First-principles data

[rev-vdW-DF2] Q³ α-cristobalite SiO2(101) surface (4.9 SiOH nm⁻²), band of the umbrella of CH3 bonded to Si (3 modes per cell) at the reacting site before the step O-SiMe3* + BCl3 → O-BCl2* + SiMe3Cl (earlier: SiMe3(NMe2) binds at O-H and loses NMe2 as HNMe2), simulation cell of 1.6 nm² (remark: such values missed their lab check in r2SCAN+rVV10): intensity-weighted mean harmonic frequency = 1243 cm^-1